Simulation summary

[r²SCAN] amorphous oxide with a metal composition of In:Ga:Zn = 3:1:1, O atom (bonded to 2 In and 1 Ga; 2.56 Å from the defect) at an O vacancy holding one H (charge -1; as H on metal; the missing O was bonded to 3 In; nearest metals In at 1.8 Å, In at 1.9 Å, In at 2.1 Å, Ga at 3.5 Å and In at 3.7 Å) (remark: not checked against measurements; a learned potential made the glass; it may ionize in a larger cell; metals trap two of the electrons, and in HSE06 such forms are almost never as stable as charge +1; without the cell's charged background, about 0.2 eV higher per unit of positive charge; with the core hole its sign may differ): O 1s binding energy shift in the initial-state approximation, relative to the O mean in the pristine film = 0.06 eV, initial-state O 1s core-level binding energy shift relative to the same atom in the defect-free structure = 0.00 eV
[r²SCAN] InGaZnO4 (amorphous), O atom (bonded to 1 In, 1 Ga and 1 Zn; 3.51 Å from the defect) at an O vacancy holding one H (charge -1; as H on metal; the missing O was bonded to 2 Ga and 1 Zn; nearest metals Ga at 1.9 Å, Zn at 2.1 Å, Ga at 2.7 Å, Ga at 3.1 Å and Zn at 3.4 Å) (remark: not checked against measurements; a learned potential made the glass; it may ionize in a larger cell; metals trap two of the electrons, and in HSE06 such forms are almost never as stable as charge +1; without the cell's charged background, about 0.2 eV higher per unit of positive charge; with the core hole its sign may differ): O 1s binding energy shift in the initial-state approximation, relative to the O mean in the pristine film = 0.00 eV, initial-state O 1s core-level binding energy shift relative to the same atom in the defect-free structure = 0.18 eV
[r²SCAN] amorphous oxide with a metal composition of In:Ga:Zn = 3:1:2, O atom (bonded to 2 In and 2 Zn; to 2 In and 1 Zn without the defect; 3.66 Å from the defect) at an O vacancy holding one H (charge +1; as H on metal; the missing O was bonded to 2 In and 2 Zn; nearest metals Zn at 1.8 Å, In at 2.1 Å, In at 2.5 Å, Zn at 2.6 Å and In at 3.1 Å) (remark: not checked against measurements; a learned potential made the glass; without the cell's charged background, about 0.2 eV higher per unit of positive charge; with the core hole its sign may differ): O 1s binding energy shift in the initial-state approximation, relative to the O mean in the pristine film = 0.20 eV, initial-state O 1s core-level binding energy shift relative to the same atom in the defect-free structure = 0.30 eV
[r²SCAN] amorphous oxide with a metal composition of In:Ga:Zn = 4:1:1, O atom (bonded to 2 In and 1 Ga; 3.55 Å from the defect) at an O vacancy (charge +2; the missing O was bonded to 2 In and 1 Ga; nearest metals In at 2.1 Å, In at 2.2 Å, Ga at 2.2 Å, In at 3.2 Å and In at 3.9 Å) (remark: not checked against measurements; a learned potential made the glass; without the cell's charged background, about 0.2 eV higher per unit of positive charge; with the core hole its sign may differ): O 1s binding energy shift in the initial-state approximation, relative to the O mean in the pristine film = -0.14 eV, initial-state O 1s core-level binding energy shift relative to the same atom in the defect-free structure = -0.19 eV
[r²SCAN] a-In-Zn-O (cation ratio In:Zn = 1:2), O atom (bonded to 2 In and 2 Zn; 3.41 Å from the defect) at an O vacancy (charge +2; the missing O was bonded to 4 In; nearest metals In at 2.1 Å, In at 2.2 Å, In at 2.4 Å, In at 2.8 Å and Zn at 3.0 Å) (remark: not checked against measurements; a learned potential made the glass; includes a lasting rearrangement of the glass; without the cell's charged background, about 0.2 eV higher per unit of positive charge; with the core hole its sign may differ): O 1s binding energy shift in the initial-state approximation, relative to the O mean in the pristine film = 0.19 eV, initial-state O 1s core-level binding energy shift relative to the same atom in the defect-free structure = -0.04 eV
[r²SCAN] amorphous oxide with a metal composition of In:Ga:Zn = 2:1:1, O atom (bonded to 2 Ga and 1 Zn; 3.71 Å from the defect) at interstitial H (charge -1; as a hydroxyl; nearest metals Ga at 2.4 Å, Zn at 2.6 Å, Ga at 2.6 Å, Ga at 2.6 Å and In at 2.9 Å) (remark: not checked against measurements; a learned potential made the glass; the structure isn't a minimum in HSE06; metals trap two of the electrons, and in HSE06 such forms are almost never as stable as charge +1; includes a lasting rearrangement of the glass; without the cell's charged background, about 0.2 eV higher per unit of positive charge; with the core hole its sign may differ): O 1s binding energy shift in the initial-state approximation, relative to the O mean in the pristine film = -0.33 eV, initial-state O 1s core-level binding energy shift relative to the same atom in the defect-free structure = 0.02 eV
[r²SCAN] amorphous oxide with a metal composition of In:Ga:Zn = 5:1:6, O atom (bonded to 1 In, 1 Ga and 2 Zn; 3.17 Å from the defect) at an O vacancy holding one H (charge +1; as H on metal; the missing O was bonded to 1 In, 1 Ga and 2 Zn; nearest metals Zn at 1.9 Å, In at 2.0 Å, Ga at 2.9 Å, Zn at 3.5 Å and Zn at 3.6 Å) (remark: not checked against measurements; a learned potential made the glass; includes a lasting rearrangement of the glass; without the cell's charged background, about 0.2 eV higher per unit of positive charge; with the core hole its sign may differ): O 1s binding energy shift in the initial-state approximation, relative to the O mean in the pristine film = 0.00 eV, initial-state O 1s core-level binding energy shift relative to the same atom in the defect-free structure = -0.01 eV
[r²SCAN] amorphous oxide with a metal composition of In:Ga:Zn = 1:1:2, O atom (bonded to 1 In and 3 Zn; 3.71 Å from the defect) at an O vacancy (charge +2; the missing O was bonded to 1 In, 1 Ga and 2 Zn; nearest metals Zn at 1.8 Å, In at 2.3 Å, Zn at 2.5 Å, Zn at 3.0 Å and Ga at 3.1 Å) (remark: not checked against measurements; a learned potential made the glass; includes a lasting rearrangement of the glass; without the cell's charged background, about 0.2 eV higher per unit of positive charge; with the core hole its sign may differ): O 1s binding energy shift in the initial-state approximation, relative to the O mean in the pristine film = -0.62 eV, initial-state O 1s core-level binding energy shift relative to the same atom in the defect-free structure = -0.33 eV